Simulation summary

compound	symmetry	theory	CBM effective mass [mₑ]
Li2SnTe3	No. 44	r2SCAN meta-GGA	0.29